First-principles data

| Formula | Space group | System | Theory | Remark | Result |
|---|---|---|---|---|---|
| AuCu3-type YSn$_3$ | Pm$\bar{3}$m | (111)-oriented surface, film thickness 5.4 Å | DFT (LDA) | doubtful | density of states within about 0.2 eV of the Fermi level 0.780 states/eV per atom |
| Co$_2$NiSi$_3$ | P$\bar{3}$m1 | - | r2SCAN+rVV10 | - | density of states within about 0.2 eV of the Fermi level 0.423 states/eV per atom |
| SrMg$_5$In$_2$ | Immm | - | r2SCAN+D3(BJ) | - | density of states within about 0.2 eV of the Fermi level 0.361 states/eV per atom |
| PdAuSnSb | P3m1 | (11$\bar{2}$0)-oriented surface, film thickness 6.3 Å | DFT (LDA) | - | density of states within about 0.2 eV of the Fermi level 0.667 states/eV per atom |
| Y$_3$Pt$_2$AgIn$_3$ | P$\bar{6}$2m | - | r2SCAN+rVV10+SOC | - | density of states within about 0.2 eV of the Fermi level 0.434 states/eV per atom |
| LaPdGa$_2$Si | Imm2 | - | hybrid DFT (HSE06) | - | density of states within about 0.2 eV of the Fermi level 0.205 states/eV per atom |
| PtAg | Pmmn | - | hybrid DFT (HSE06) | - | density of states within about 0.2 eV of the Fermi level 0.334 states/eV per atom; mean Fermi velocity 9.663 10⁵ m/s |
| SrPdAl3 | I4mm | (100) surface, 13.0 Å film | HSEsol | doubtful | density of states within about 0.2 eV of the Fermi level 0.407 states/eV per atom |